Computed values

Sc$_2$Pt$_4$GaSi (Amm2, orthorhombic) / r²SCAN / real part of the dielectric function at 633 nm: 7.9 / absorptive part ε$_2$ of the complex permittivity for 633 nm light: 21
Y$_2$RhSn$_4$ (Amm2, orthorhombic) / r²SCAN / real part of the dielectric function at 633 nm: 4.6 / absorptive part ε$_2$ of the complex permittivity for 633 nm light: 22
CuInZrTeSe2 (Cmcm) / r2SCAN+rVV10 / real part of the dielectric function at 633 nm: 11 / absorptive part ε$_2$ of the complex permittivity for 633 nm light: 18
YPd$_{12}$Sn$_3$ (P4/mmm, tetragonal) / r²SCAN / real part of the dielectric function at 633 nm: -4.9 / absorptive part ε$_2$ of the complex permittivity for 633 nm light: 31
LaY$_2$Mg$_3$RhIr$_2$ (Amm2, orthorhombic) / r²SCAN / real part of the dielectric function at 633 nm: 0.18 / absorptive part ε$_2$ of the complex permittivity for 633 nm light: 19
DyMoC2 (Pnma) / r²SCAN / real part of the dielectric function at 633 nm: 3.9 / absorptive part ε$_2$ of the complex permittivity for 633 nm light: 19
Sr3Au2In4 (C2/m) / r²SCAN / real part of the dielectric function at 633 nm: -6.1 / absorptive part ε$_2$ of the complex permittivity for 633 nm light: 22
Pd$_2$SnGe (P2$_1$/m, monoclinic) / r²SCAN / real part of the dielectric function at 633 nm: -3.8 / absorptive part ε$_2$ of the complex permittivity for 633 nm light: 23